bare (111)-oriented aluminum surface, ordered monolayer of the thiol C11H24OS (R-SH → RS* + ½ H2, R = 11-hydroxyundecyl); optB88-vdW on rev-vdW-DF2 geometries (remark: not checked against measurements; a thicker slab binds a little more weakly; a small difference, which magnifies errors); grafting energy per additional molecule between grafting densities of 3.63 and 4.15 nm⁻² (negative = favourable) -2.5 eV; grafting energy per additional molecule between grafting densities of 4.15 and 4.84 nm⁻² (negative = favourable) -2.3 eV
bare (110)-oriented copper surface, ordered monolayer of the thiol C8H18S (R-SH → RS* + ½ H2, R = octyl); optB88-vdW on rev-vdW-DF2 geometries (remark: not checked against measurements; without the metal adatoms that real thiolates bind; a thicker slab binds a little more weakly; a small difference, which magnifies errors); grafting energy per additional molecule between grafting densities of 3.72 and 4.46 nm⁻² (negative = favourable) -2.6 eV; grafting energy per additional molecule between grafting densities of 4.46 and 5.58 nm⁻² (negative = favourable) -2.4 eV